Computed values

PtIrMo₂ (Pmm2, No. 25) by DFT (r2SCAN) → electric field gradient Vzz at Ir 2.44 ×10²¹ V/m², EFG asymmetry parameter η at the Ir site 0.81, Ir quadrupolar coupling constant CQ (absolute value) 48.2 MHz, frequency of the uppermost Ir NQR line 26.6 MHz, electric field gradient Vzz at Pt 13.8 ×10²¹ V/m², EFG asymmetry parameter η at the Pt site 0.19
MnZnN (Cm, No. 8) by r²SCAN + spin-orbit coupling → orbital moment per Mn atom for M ∥ [0.58 0 1] -0.004 μB, orbital magnetic moment of manganese with spins along the b axis 0.001 μB
Zr3IrGa3 (Cmcm) by DFT (r2SCAN) → electric field gradient Vzz at Ir -12.0 ×10²¹ V/m², EFG asymmetry parameter η at the Ir site 0.36, Ir quadrupolar coupling constant CQ (absolute value) 237 MHz, frequency of the uppermost Ir NQR line 121 MHz
La2Ir2Al (Cmce) by DFT (r2SCAN) → electric field gradient Vzz at Ir -27.1 ×10²¹ V/m², EFG asymmetry parameter η at the Ir site 0.22